Computed values

According to r2SCAN+rVV10, the reaction Ru(tmm)(CO)3 → Ru(tmm)(CO)2* + CO* (Ru(tmm)(CO)3 = tricarbonyl(trimethylenemethane)ruthenium) at a full inhibitor layer of isopropanol (bound by iPrOH → C3H7O* + ½ H2; 5.0 per nm²) on bare TiN(100) (1.78 nm² cell) has an atoms-in-molecules (AIM) charge of the reacting Ti atom at the transition state of 1.86 e, an atoms-in-molecules (AIM) charge of the reacting Ru atom at the transition state of 0.85 e and an atoms-in-molecules (AIM) charge of the reacting C atom at the transition state of 1.18 e.